DFT results

compound, symmetry, system, theory, remark, result
cassiterite (SnO2), -, "Cr(Sn) center, charge -1, spin 3/2, about D2h symmetry, nucleus: O with 1 Cr at 2.02 Å and 2 Sn at 2.03 to 2.04 Å, 2.02 Å from the atom with the most spin, mean of 4 alike", r2SCAN on HSE06 geometries, in a test radical the isotropic part was over 25% off the all-electron value, isotropic ¹⁷O hyperfine constant A_iso 1.25 MHz; ¹⁷O anisotropic HFCC A_aniso (A∥ = A_iso + 2A_aniso) -1.21 MHz
4H-SiC, "P63mc, hexagonal", "Ca(C) center, 4H polytype, C site of h type, +3 charge state, 1 unpaired electron, Ca moved off the substitutional position", HSE06, "rough, as its electronic state depends on the k-points", d(Ca–Si) for the 4th closest Si atom among the neighbours of Ca and of its initial site 2.75 Å; radial force constant for the 4th shortest Ca–Si contact (counting Si atoms neighbouring Ca or its unrelaxed site) 6.0 eV/Å²
MgO, Fm-3m, "Ti on Mg's site next to interstitial H, charge 0, spin 1/2, about Cs symmetry, nucleus: O with 1 H at 2.01 Å, 5 Mg at 2.01 to 2.26 Å and 1 Ti at 2.15 Å, 2.15 Å from the atom with the most spin, mean of 2 alike", r2SCAN on HSE06 geometries, -, ¹⁷O nuclear quadrupole coupling e²Qq/h 1.72 MHz; site spin magnetisation (Voronoi-cell integration) 0.012 electrons
a-In–Ga–Zn–O with cation ratio In:Ga:Zn = 5:1:6, -, "O atom (bonded to 1 In and 3 Zn; 3.49 Å from the defect) at interstitial H (charge -1; as a hydroxyl; nearest metals Ga at 2.4 Å, In at 2.5 Å, Ga at 2.5 Å, Zn at 2.6 Å and Zn at 2.6 Å)", r2SCAN, "not checked against measurements; a learned potential made the glass; it may ionize in a larger cell; metals trap two of the electrons, and in HSE06 such forms are almost never as stable as charge +1; includes a lasting rearrangement of the glass; without the cell's charged background, about 0.2 eV higher per unit of positive charge; with the core hole its sign may differ", "O 1s binding energy shift without final-state effects, relative to the O average in the defect-free film 0.10 eV; O 1s binding energy shift in the initial-state approximation, relative to the same atom without the defect 0.55 eV"